{"formula": "tetragonal Cs2NbOCl5", "sg": "I4mm, #107", "xc": "hybrid DFT (HSE06)", "a-axis lattice constant [Å]": 7.251, "c [Å]": 10.95}
{"formula": "tetragonal B4PAsSb2", "sg": "I-42m, #121", "case": "neutral point defect V_Sb, calculated in a cell of 32 atoms", "xc": "DFT (r2SCAN)", "mean outward relaxation of the nearest neighbours around the defect [Å]": 0.179, "largest displacement of a host atom [Å]": 0.180}
{"formula": "monoclinic Ba2SrTaO6", "sg": "P21/c, #14", "case": "point defect Na_Sr, substituted fraction x = 1/4", "xc": "DFT (r2SCAN)", "energy of substitution [eV]": 4.62}
{"formula": "monoclinic Ga2S3", "sg": "Cm, #8", "case": "point defect Zn_Ga (site 4 of 4), substituted fraction x = 1/12", "xc": "DFT (r2SCAN)", "energy of substitution [eV]": 0.38}
{"formula": "monoclinic FrAg2CuSe2", "sg": "C2/m, #12", "case": "neutral point defect V_Fr, 24-atom supercell, referenced to the pure elements", "xc": "r²SCAN+D4", "E_form [eV]": 3.71}
{"formula": "triclinic Ca3Au8Si3", "sg": "P-1, #2", "case": "point defect Cu_Au (site 4 of 4), substituted fraction x = 1/16", "xc": "DFT-PBEsol", "a-axis lattice constant [Å]": 4.463, "b-axis lattice constant [Å]": 8.205, "c [Å]": 8.407, "average distance from the dopant site to its 11 nearest neighbors [Å]": 2.837, "ΔV_atom/V_atom [%]": -1.004}
{"formula": "monoclinic HfSe3", "sg": "P21/m, #11", "case": "point defect Au_Se (site 1 of 3), substituted fraction x = 1/24", "xc": "HSE06+D3(BJ)", "remark": "doubtful: a missing or small moment may come from starting with too little spin, or none", "calculated energy gap between occupied and unoccupied states [eV]": 0.000}
{"formula": "orthorhombic GdPd2Si(1 0 0)", "sg": "Pnma, #62", "case": "thickness t = 7.3 Å", "xc": "hybrid DFT (HSE06)", "calculated band gap [eV]": 0.00}
{"formula": "trigonal YScAu2Ge2(11-20)", "sg": "P3m1, #156", "case": "thickness t = 6.5 Å", "xc": "rMS-RPBEl", "remark": "doubtful: it includes the strain energy of another functional's geometry", "E_surf [J/m^2]": 1.35}
{"formula": "GeSbTe3", "case": "nanosheet", "xc": "AM05", "electron work function [eV]": 4.83}
{"formula": "zinc-blende BeSe", "sg": "F-43m", "case": "Ge substituting for Se, 1 in 27", "xc": "mBJ", "total spin moment per cell [μB]": 2, "maximum atom-resolved spin moment [μB]": 0.637}
{"formula": "triclinic YBi2ScO6", "sg": "P1, #1", "xc": "DFT (r2SCAN)", "median energy of optical transitions [eV]": 6.750, "mixing energy relative to Y3ScO6 and Bi3ScO6 in the R-3 structure [meV/atom]": 13.70}